| Crystal | Symmetry | Functional | Result |
|---|---|---|---|
| LaBN2 | R-3m | DFT-r2SCAN | optical permittivity ε_opt 4.46; frequency of the lowest-lying optic mode at the zone centre 198 cm-1; highest Γ-point phonon frequency including LO–TO splitting 1849 cm-1 |
| Sr(IO3)2 | P21 | DFT-r2SCAN | optical permittivity ε_opt 3.52; frequency of the lowest-lying optic mode at the zone centre 48 cm-1; highest Γ-point phonon frequency including LO–TO splitting 844 cm-1; mean polar phonon frequency 84 cm-1 |